Computed values

Task: estimate the r²SCAN result for In<sub>2</sub>ScLa<sub>3</sub> in Cmmm.
Answer: magnetization M 0.00 μB per atom

Task: estimate the r²SCAN result for GaFeMn<sub>14</sub> in Cmmm.
Answer: magnetization M 0.49 μB per atom